First-principles data

In-Ga-Zn oxide (amorphous, 2:1:1 metal atomic ratio), O atom (bonded to 2 In, 1 Ga and 1 Zn; 3.39 Å from the defect) at interstitial H (charge +1; as a hydroxyl; nearest metals Zn at 2.5 Å, In at 2.5 Å, In at 2.6 Å, Ga at 2.7 Å and In at 3.1 Å) by LAK on r2SCAN geometries (remark: such values missed their lab check; a learned potential made the glass) => ¹⁷O NMR quadrupolar coupling parameter C_Q 3.04 MHz
non-crystalline InGaZnO₄ formed by cooling at 3 kelvin per picosecond, O atom (bonded to 2 Ga and 2 Zn; 2.82 Å from the defect) at an O vacancy (charge +2; the missing O was bonded to 1 Ga and 2 Zn; nearest metals Ga at 2.0 Å, Zn at 2.1 Å, Zn at 2.7 Å, Ga at 3.1 Å and Ga at 3.1 Å) by HSE06 on r2SCAN geometries (remark: such values missed their lab check; a learned potential made the glass; the structure isn't a minimum in HSE06; includes a lasting rearrangement of the glass) => ¹⁷O NMR quadrupolar coupling parameter C_Q -2.89 MHz
In-Ga-Zn oxide (amorphous, 4:2:3 metal atomic ratio), O atom (bonded to 2 In and 1 Ga at 1.84 to 2.18 Å), no defects, quench #5 by HSE06 on r2SCAN geometries (remark: such values missed their lab check; a learned potential made the glass) => ¹⁷O NMR quadrupolar coupling parameter C_Q 5.97 MHz
In-Ga-Zn oxide (amorphous, 2:1:2 metal atomic ratio), O atom (bonded to 1 In, 1 Ga and 1 Zn; 2.84 Å from the defect) at interstitial H (charge -1; as H on metal; nearest metals Zn at 1.7 Å, Zn at 1.7 Å, In at 2.7 Å, In at 3.2 Å and Zn at 3.4 Å) by r2SCAN meta-GGA (remark: such values missed their lab check; a learned potential made the glass; usually not the lowest form at this charge) => ¹⁷O NMR quadrupolar coupling parameter C_Q 5.45 MHz, electric field gradient asymmetry parameter 0.82
Ga₂O₃ (amorphous), O atom (bonded to 3 Ga; 2.86 Å from the defect) at an O vacancy (charge 0; the missing O was bonded to 3 Ga; nearest metals Ga at 1.5 Å, Ga at 1.7 Å, Ga at 2.2 Å, Ga at 3.3 Å and Ga at 3.5 Å) by LAK on r2SCAN geometries (remark: such values missed their lab check; a learned potential made the glass) => ¹⁷O NMR quadrupolar coupling parameter C_Q 4.82 MHz
amorphous In-Zn oxide (In:Zn = 1:1), O atom (bonded to 3 In at 2.09 to 2.12 Å), defect-free, quenched sample 2 by HSE06 on r2SCAN geometries (remark: such values missed their lab check; a learned potential made the glass) => ¹⁷O NMR quadrupolar coupling parameter C_Q 4.62 MHz
In-Ga-Zn oxide (amorphous, 4:1:1 metal atomic ratio), O atom (bonded to 3 In and 1 Ga; 3.22 Å from the defect) at interstitial H (charge -1; as a hydroxyl; nearest metals In at 2.3 Å, Zn at 2.4 Å, In at 2.6 Å, In at 2.7 Å and In at 3.4 Å) by LAK on r2SCAN geometries (remark: such values missed their lab check; a learned potential made the glass; it may ionize in a larger cell; metals trap two of the electrons, and in HSE06 such forms are almost never as stable as charge +1; includes a lasting rearrangement of the glass) => ¹⁷O NMR quadrupolar coupling parameter C_Q 3.31 MHz
a-GaZnO (Ga:Zn = 1:2), O atom (bonded to 1 Ga and 3 Zn; 3.08 Å from the defect) at interstitial H (charge -1; as H on metal; nearest metals Zn at 1.6 Å, Zn at 1.8 Å, Zn at 2.8 Å, Zn at 3.2 Å and Ga at 3.3 Å) by HSE06 on r2SCAN geometries (remark: such values missed their lab check; a learned potential made the glass; usually not the lowest form at this charge; includes a lasting rearrangement of the glass) => ¹⁷O NMR quadrupolar coupling parameter C_Q -3.27 MHz
amorphous In-Ga-Zn oxide (In:Ga:Zn = 3:1:2), O atom (bonded to 3 In and 1 Ga; to 2 In and 1 Ga without the defect; 2.72 Å from the defect) at an O vacancy holding one H (charge +1; as H on metal; the missing O was bonded to 4 In; nearest metals In at 2.0 Å, In at 2.3 Å, In at 2.4 Å, In at 2.4 Å and In at 3.4 Å) by HSE06 on r2SCAN geometries (remark: such values missed their lab check; a learned potential made the glass; the structure isn't a minimum in HSE06; includes a lasting rearrangement of the glass; the sign means little, as η is near 1) => ¹⁷O NMR quadrupolar coupling parameter C_Q -2.48 MHz
a-InZnO (In:Zn = 1:3), O atom (of a hydroxyl; neighbours Zn at 2.00 Å (which has 4 O), Zn at 2.17 Å (4 O), In at 2.33 Å (4 O); H at 0.977 Å; 0.98 Å from the defect) at interstitial H (charge -1; as a hydroxyl; nearest metals Zn at 2.4 Å, Zn at 2.5 Å, Zn at 2.6 Å, Zn at 2.6 Å and Zn at 2.7 Å) by LAK on r2SCAN geometries (remark: such values missed their lab check; a learned potential made the glass; it may ionize in a larger cell; metals trap two of the electrons, and in HSE06 such forms are almost never as stable as charge +1) => ¹⁷O NMR quadrupolar coupling parameter C_Q -6.06 MHz, electric field gradient asymmetry parameter 0.36
a-InGaO (In:Ga = 3:1), O atom (bonded to 3 In at 2.03 to 2.10 Å), no defects, quench #1 by r2SCAN with semicore states (remark: such values missed their lab check; a learned potential made the glass) => ¹⁷O NMR quadrupolar coupling parameter C_Q 3.48 MHz
In-Ga-Zn oxide (amorphous, 2:2:1 metal atomic ratio), O atom (bonded to 3 In; 3.07 Å from the defect) at interstitial H (charge +1; as a hydroxyl; nearest metals Ga at 2.4 Å, In at 2.6 Å, In at 2.7 Å, In at 3.0 Å and Ga at 3.3 Å) by LAK on r2SCAN geometries (remark: such values missed their lab check; a learned potential made the glass; includes a lasting rearrangement of the glass) => ¹⁷O NMR quadrupolar coupling parameter C_Q -3.17 MHz